Computed values

La4PdZn [P4/mcc] by vdW-DF2 → N(E) within ~0.4 eV of E_F 1.347 states/eV per atom
rhombohedral platinum silver telluride Pt3Ag3Te8 [R-3m], Te-site P (next to 1 Ag and 3 Pt), 1 in 16 by DFT-r2SCAN → N(E) within ~0.4 eV of E_F 0.483 states/eV per atom